* Zn at the Σ19 (116) symmetric tilt grain boundary about [1-10] in bcc Mo, substitutional at a Mo site 1.6 Å from the GB plane, one solute per 0.61 nm²: r²SCAN (remark: this method missed its lab check) segregation energy from a substitutional site in bulk Mo (negative if bound) -0.47 eV
* nickel segregated at the Mo(001)∥TiN(001) coincidence interface, solute on an Mo site, 1.8 Å from the interface, 0.79 nm²/solute, 8:9 matched surface cells, rotated 45°, TiN strained by -0.7%/-0.7%: r²SCAN (remark: not checked against measurements; an idealized interface, with no sites tried inside the TiN) segregation energy from a substitutional site in bulk Mo (negative if bound) -2.74 eV